Computed values

formula; space group; system; theory; result
ordered SrZnIn0.5Ga2.5; #5; -; PET-OMat-S (machine-learned potential); "shear modulus (VRH average) 21.12 GPa; E_VRH 54.26 GPa; highest Gamma-point phonon wavenumber of the calculated cell 204.7 cm⁻¹; energy of mixing ΔE_mix (reference states: SrZnIn3 and SrZnGa3, both in space group I4mm) 6.969 meV/atom; Poisson's ratio (Hill) 0.285; vL (polycrystal) 3.501 km/s"
ordered Hf0.2Zr0.8Co; #123; Y-for-Zr substitution (site 1 of 2), on 1 of 16 sublattice sites; r²SCAN; "density of states within about 0.4 eV of the Fermi energy 0.540 states/eV per atom; spin polarization near EF 57.37 %"